DFT results

BaO6SrTi2 (Amm2), uniaxial ε_[001] = +1.5%, ε⊥ = 0 by DFT (PBE) => E_strain 0.406 meV per atom, uniaxial normal stress (compression negative) 0.978 GPa
FeMn (P4/nmm), +0.75% (001) biaxial strain by MEAM (force field) => E_strain 0.783 meV per atom, average in-plane normal stress (+ tensile, − compressive) 1.362 GPa
LuNaS2 (R-3m), [1-100]–[11-20] shear strain: +2.4% by PET-OMat-S (machine-learned potential) => E_strain 1.575 meV per atom, shear component of the stress tensor 0.974 GPa
Mg2CdZnO4 (P4/mmm), +3% biaxial strain in the (001) plane, other dimensions held by DFT (PBEsol) => E_strain 18.27 meV per atom, average in-plane normal stress (+ tensile, − compressive) 8.910 GPa
Al2N5Sc3 (R-3m), uniaxial ε_[0001] = -1.5%, ε⊥ = 0 by PET-MAD-S 1.6 (machine-learned potential) => E_strain 3.664 meV per atom, uniaxial normal stress (compression negative) -7.905 GPa
GeNiRuSi (Pmn21), -2% [100] uniaxial strain by DFT (r2SCAN) => E_strain 3.636 meV per atom, uniaxial normal stress (compression negative) -4.293 GPa
Cd4S3Te (Amm2), +3% biaxial strain in the (010) plane, other dimensions held by PET-OMat-S (machine-learned potential) => E_strain 15.70 meV per atom, average in-plane normal stress (+ tensile, − compressive) 2.776 GPa
S3Se2Zn5 (R3m), [11-20]–[1-100] shear strain: +4.5% by SevenNet-l3i5 (machine-learned potential) => E_strain 3.436 meV per atom, shear component of the stress tensor 1.131 GPa
HfSSe (P3m1), +3% uniaxial strain along [0001] by optB88-vdW => E_strain 2.240 meV per atom, uniaxial normal stress (compression negative) 0.901 GPa
W3MoSe8 (Imm2), -1.5% biaxial strain in the (010) plane by PET-OMat-S+D3(BJ) (machine-learned potential) => E_strain 6.176 meV per atom, average in-plane normal stress (+ tensile, − compressive) -3.414 GPa
Cd2MgSe4Zn (I-4), +2.4% biaxial strain parallel to (001), zero out-of-plane strain by PET-OMat-S (machine-learned potential) => E_strain 9.438 meV per atom, average in-plane normal stress (+ tensile, − compressive) 2.186 GPa
InLi2Sb (P4/mmm), +0.8% (001) biaxial strain by SCAN (remark: doubtful: the k-mesh, or the interpolation on it, may be too coarse) => E_strain 0.007 meV per atom, average in-plane normal stress (+ tensile, − compressive) 0.388 GPa
TlAlH4 (I4/mcm), +4.5% biaxial strain in the (001) plane by PW91 => E_strain 7.410 meV per atom, average in-plane normal stress (+ tensile, − compressive) 2.318 GPa
Nb2CuCo (P4/mmm), -1% uniaxial strain along [110] by MACE-MPA-0 (machine-learned potential) => E_strain 0.373 meV per atom, uniaxial normal stress (compression negative) -0.798 GPa
AgBa2Sb (Fm-3m), +3% (001) biaxial strain by PBE+D3 (remark: doubtful) => E_strain 14.07 meV per atom, average in-plane normal stress (+ tensile, − compressive) 2.189 GPa
orthorhombic tridymite (O2Si) (C2221), +3% biaxial strain parallel to (100), zero out-of-plane strain by non-SCC DFTB (tight binding) => E_strain 8.477 meV per atom, average in-plane normal stress (+ tensile, − compressive) 3.213 GPa
GeSe, atomically thin sheet, isotropic in-plane strain of +1.5% by AM05 => E_strain 3.646 meV per atom, average in-plane stress (tensile positive) 0.823 N/m
Heusler Fe2SnTi, -1.6% (001) biaxial strain by DFT (r2SCAN) => E_strain 9.525 meV per atom, average in-plane normal stress (+ tensile, − compressive) -6.929 GPa
Al4CdO8Zn (Cm), [010]–[100] shear strain: +2.25% by DFT (PBEsol) => E_strain 0.585 meV per atom, shear component of the stress tensor 0.807 GPa
LiBe2SiGe (P4/nmm), -1.5% biaxial strain in the (001) plane by DFT (LDA) => E_strain 3.760 meV per atom, average in-plane normal stress (+ tensile, − compressive) -2.958 GPa
AlGa3O6 (Cm), uniaxial ε_[010] = +2%, ε⊥ = 0 by DFT (PBEsol) => E_strain 3.945 meV per atom, uniaxial normal stress (compression negative) 6.523 GPa
O8Ti3Zr (P-4m2), +1.5% [001] uniaxial strain by PET-MAD-S 1.6 (machine-learned potential) => E_strain 1.056 meV per atom, uniaxial normal stress (compression negative) 1.832 GPa
Cr7W6 (R-3m), -1.5% (0001) biaxial strain by DFT (PBE) => E_strain 10.40 meV per atom, average in-plane normal stress (+ tensile, − compressive) -7.940 GPa
akimotoite (MgO3Si), +3% biaxial strain parallel to (0001), zero out-of-plane strain by DFT (r2SCAN) => E_strain 27.82 meV per atom, average in-plane normal stress (+ tensile, − compressive) 16.56 GPa
O6RuSnSr2 (I4/m), uniaxial ε_[001] = +1.6%, ε⊥ = 0 by SevenNet-0 (machine-learned potential) => E_strain 2.522 meV per atom, uniaxial normal stress (compression negative) 3.680 GPa
GeMg2O6Sn (R3), [0001]–[11-20] shear strain: +2.25% by DFT (r2SCAN) (remark: doubtful: it includes the strain energy of another functional's geometry) => E_strain 1.091 meV per atom
MoS4W, atomically thin sheet, isotropic in-plane strain of +2% by DFT (LDA) => E_strain 12.63 meV per atom, average in-plane stress (tensile positive) 3.413 N/m
Co3Fe2Pt3 (P-4m2), -1.6% (001) biaxial strain by EAM (force field) => E_strain 2.876 meV per atom, average in-plane normal stress (+ tensile, − compressive) -2.429 GPa
MoNb2W2 (C2/m), -3% (001) biaxial strain by PET-OMAD-S (machine-learned potential) => E_strain 27.01 meV per atom, average in-plane normal stress (+ tensile, − compressive) -8.915 GPa
Cd2Hg2SeTe3 (R3m), +1.5% biaxial strain parallel to (0001), zero out-of-plane strain by PET-MAD-S 1.6+D3(BJ) (machine-learned potential) => E_strain 4.299 meV per atom, average in-plane normal stress (+ tensile, − compressive) 1.331 GPa
Ga2InN4Sc (Pm), uniaxial ε_[100] = +4.5%, ε⊥ = 0 by MACE-MPA-0 (machine-learned potential) => E_strain 17.39 meV per atom, uniaxial normal stress (compression negative) 9.064 GPa
CoGeNiSi (P21), -2.4% [100] uniaxial strain by PET-OMat-S (machine-learned potential) => E_strain 3.869 meV per atom, uniaxial normal stress (compression negative) -4.471 GPa